Calculated properties

formula & space group & case & theory & remark & calculated band-gap energy [eV] & experiment \\
\hline
BrH3Yb2 & P-3m1 & in the unit cell of Eu2H3Br & GGA-PBEsol & 4f levels left out & 1.4 & - \\
ClCs6F3H2 & Cm & - & r²SCAN-L & - & 3.4 & - \\
Pt4SiGe3 & Pm & +1% biaxial strain in the (100) plane & GGA-PBEsol & - & 0.0 & - \\
Zr2WGe2 & P4/mbm & - & HSE12s & - & 0.0 & - \\
LaYbH2O4 & Pm & -2.4% biaxial strain in the (100) plane, other dimensions held & HSE & 4f levels left out & 5.5 & - \\
CoMn2O6Ti & R3 & - & HSE & - & 2.7 & - \\
stannite Cu2ZnGeSe4 & I-42m & +2% biaxial strain in the (100) plane, other dimensions held & GGA-PBEsol & - & 0.0 & unstrained Cu2ZnGeSe4 (phase not stated): band gap 1.6 eV (direct) \\
ordered Mg1.5Zn0.5SnO3 & P4mm & at a pressure of 3 GPa & HSE06+D3 & - & 2.4 & - \\